First-principles data

According to DFT-r2SCAN, HfNb5CN5 (space group P3m1, no. 156) (at a pressure of 4 GPa) has a density of states within about 0.4 eV of the Fermi level of 0.388 states/eV per atom.
At the PBE+D3(BJ) level, W2TiMoSe8 (space group Pmm2) (+2% biaxial strain in the (010) plane) shows a volume of 20.7 Å³ per atom.
At the optB88-vdW level, TiTaAl6 (space group C2/m, no. 12) (remark: doubtful: it includes the strain energy of another functional's geometry) shows a formation energy of -0.37 eV per atom.
At the DFT-r2SCAN level, GeSiO4 (space group P63mc) shows a volume of 18.7 Å³ per atom.
According to PBE+D4, TlGaP2 (space group R3m, no. 160) (remark: without LO-TO splitting) has a highest zone-center phonon of 350 cm⁻¹.
At the MACE-MPA-0+D3(BJ) (machine-learned potential) level, ordered Ge0.25Si0.75O2 (space group C2, no. 5) (biaxially strained by -1% in the (001) plane) shows a volume of 14.0 Å³ per atom.
At the DFT-PBEsol level, Nb3CrC2 (space group Cm, no. 8) (lattice parameters set to Nb3WC2 values) shows a density of states within about 0.2 eV of the Fermi level of 0.573 states/eV per atom and a largest spin moment on one atom of 0.126 μB.
At the DFT-r2SCAN level, ScAlIn2O6 (space group R3, no. 146) (biaxially strained by +2.4% in the (10-10) plane) shows a theoretical smallest direct gap of 3.038 eV.
At the PW91 level, YAlN2 (space group P4/mmm, no. 123) (remark: without LO-TO splitting) shows a highest zone-center phonon of 598 cm⁻¹.
According to DFT-r2SCAN, AlWCO (space group P3m1, no. 156) (remark: doubtful: it includes the strain energy of another functional's geometry) has a formation energy of -0.79 eV per atom.
At the PET-OMAD-S (machine-learned potential) level, ordered Hf0.25Ti0.75Si0.75Ge0.25 (space group Pm, no. 6) shows a lowest optical phonon at the zone centre (negative if imaginary) of 123.2 cm⁻¹.
At the DFT (LDA) level, CsKCl2 (space group R-3m) shows a volume of 32.7 Å³ per atom.
At the LAK level, WRu3O8 (space group R-3, no. 148) (remark: doubtful: it includes the strain energy of another functional's geometry) shows a formation energy of -1.48 eV per atom.
At the RPBE level, BaMn2SbBi (space group P3m1) (on the lattice of CaMn2SbBi) shows a magnetic moment of 0.00 μB per atom.
At the GFN1-xTB (tight binding) level, Pb3SnTe4 (space group P4/mmm) shows a shear modulus (Hill average) of 52.04 GPa, a Young's modulus (Hill average) of 133.0 GPa, an elastic constant C11 of 175.2 GPa, an elastic constant C12 of 147.0 GPa, an elastic constant C13 of -19.53 GPa and an elastic constant C33 of 331.2 GPa.
According to AM05, ordered Ta0.5Nb0.5Co2 (space group R-3m, no. 166) has a magnetic moment of 0.06 μB per atom.
At the DFT-PBEsol level, ordered Sn0.5Ge0.25Si0.25O2 (space group C2, no. 5) (+1.5% uniaxial deformation along [100]) shows a volume of 16.0 Å³ per atom.
According to r2SCAN+SOC, Si3As4 (space group P-43m, no. 215) has a bulk modulus of 67 GPa.
At the DFT (LDA) level, ordered Mg0.75Zn0.25F2 (space group Pmmm, no. 47) shows a volume of 10.9 Å³ per atom.
According to DFT-r2SCAN, TiV2 (space group Fd-3m, no. 227) has a formation energy of 0.11 eV per atom.
At the PET-OMAD-S (machine-learned potential) level, AgCuO2 (space group C2/m, no. 12) ((001)-plane biaxial strain: -3%, cell clamped out of plane) shows an energy relative to the unstrained cell of 14.56 meV/atom and a mean in-plane stress, positive in tension of -7.056 GPa.
According to PBE+U, FeCo2Nb2O8 (space group C2/c) has a volume of 11.7 Å³ per atom.
At the DFT-PBEsol level, NbIn7 (space group Im-3m, no. 229) shows a density of states within about 0.2 eV of the Fermi level of 0.861 states/eV per atom.
At the DFT-PBE level, InAl2BN4 (space group Pm, no. 6) shows an electron effective mass of 0.28 electron masses.